Computed values

Calculations on yavapaiite (KFe(SO₄)₂) with r2SCAN+U yield a distance to the next valence band of its spin of 0.09 eV.
Calculations on K4Ni3F10 in I4/mmm with r2SCAN+U yield a distance to the next valence band of its spin of 0.00 eV.